Simulation summary

1. HCl-modified H-Si(111) (originally one H on each top Si, 2.6 HCl/nm² added), recoil ejection of Si from the surface, kick along the outward normal to the Si atom and not to its ligands, which has 1 Si-Si and 3 Si-Cl bonds to the surface or its ligands and lies 0.82 Å below the highest atom, 1.15 nm² cell at 0 K, one trajectory after a recoil of 4.707 eV: r²SCAN molecular dynamics potential energy change at 49.21 fs 3.75 eV
2. initially adsorbate-free TiN(100) slab with H added at an areal density of 5.6 nm⁻², recoil ejection of TiH from the surface, 8.847 eV recoil of TiH as a whole along the outward surface normal, with 4 Ti-N and 1 Ti-H bonds to the surface and Ti 2.19 Å below the highest atom, 0.71 nm² cell, 0 K, single trajectory: r²SCAN molecular dynamics potential energy change at 8.8 fs 0.81 eV, potential energy change at 18.97 fs 2.36 eV, potential energy change at 29.24 fs 3.84 eV, potential energy change at 42.74 fs 5.44 eV, potential energy change at 59.24 fs 6.25 eV, potential energy change at 78.74 fs 6.87 eV
3. GaN(0001) with an Cl to top-Ga ratio of 3:4, one impact of a neutral 15 eV Ar atom, incidence along the surface normal, impact parameter 1.42 Å with respect to Cl at height 1.8 Å and 0.16 Å with respect to Ga at depth 0.1 Å, surface temperature 0 K, depth counted downward from the top host atom: r²SCAN molecular dynamics (remark: one trajectory, not a mean) potential energy change at 46.4 fs 5.75 eV, potential energy change at 63.1 fs 6.12 eV, potential energy change at 127.7 fs 8.09 eV, potential energy change at 150.1 fs 6.50 eV, potential energy change at 169.8 fs 6.60 eV, potential energy change at 209.1 fs 5.98 eV
4. reconstructed m-HfO₂(001) (initially bare) with 5.7 per nm² of O→2 F substitutions, recoil ejection of HfF from the surface, 12.41 eV recoil of HfF as a whole along the outward surface normal, with 3 Hf-O and 3 Hf-F bonds to the surface and Hf 1.69 Å below the highest atom, 1.06 nm² cell, 0 K, single trajectory: r²SCAN molecular dynamics (remark: may be off, as the trajectory didn't conserve energy well) potential energy change at 15.74 fs 1.09 eV, potential energy change at 32.63 fs 2.22 eV, potential energy change at 49.09 fs 3.63 eV, potential energy change at 69.67 fs 5.34 eV, potential energy change at 99.67 fs 6.47 eV, potential energy change at 138.33 fs 8.12 eV
5. Mo(110), with half a layer of O in threefold hollows (2×1), one impact of a neutral 25 eV Xe atom, incident along the normal, aimed at a point 0.1 Å from the highest Mo atom, on a line that passes 1.77 Å from O 1.1 Å above the top and 1.78 Å from O 1.1 Å above the top, slab at 0 K, depths below the host's highest atom, negative above it: r²SCAN molecular dynamics (remark: one trajectory, not a mean) potential energy change at 1.3 fs -0.05 eV, potential energy change at 11.6 fs -0.01 eV, potential energy change at 22.3 fs 0.45 eV, potential energy change at 33.3 fs 2.24 eV, potential energy change at 45.2 fs 8.66 eV, potential energy change at 51 fs 13.00 eV
6. reconstructed amorphous SiO₂ with F, one impact of a neutral 25 eV H atom, 0° off-normal, 0 K slab, initial line of flight 0.56 Å from F (z = 1.4 Å) and 0.92 Å from Si (z = 2.3 Å), depth z positive into the slab from the outermost host atom: r²SCAN molecular dynamics (remark: one trajectory, not a mean; a learned potential made the glass) potential energy change at 0.1 fs -0.02 eV, potential energy change at 1 fs 0.03 eV, potential energy change at 2 fs 0.46 eV, potential energy change at 2.9 fs 2.48 eV, potential energy change at 3.9 fs 9.61 eV, potential energy change at 5.1 fs 7.57 eV
7. bare tetragonal SrTiO3(001), TiO2-ended, recoil ejection of Sr from the surface, 21.69 eV Sr recoil perpendicular to and away from the surface, site 1.85 Å below the outermost atom, 12 Sr–O surface bonds, cell area 1.21 nm², 0 K, one run: r²SCAN molecular dynamics potential energy change at 139.5 fs 15.95 eV, potential energy change at 160.5 fs 15.49 eV, potential energy change at 184.5 fs 14.79 eV
8. tungsten (110) (clean starting surface, added hydrogen coverage 21.2 nm⁻²), recoil ejection of WH from the surface, whole WH group kicked away from the surface along its normal, ligands shared with neighbours included, 10 W-W, 3 W-H and 1 H-W surface bonds, W 1.21 Å below the topmost atom, 0.85 nm² slab cell at 0 K, single trajectory, 10.95 eV recoil: r²SCAN molecular dynamics potential energy change at 200.99 fs 10.06 eV, potential energy change at 295.12 fs 8.84 eV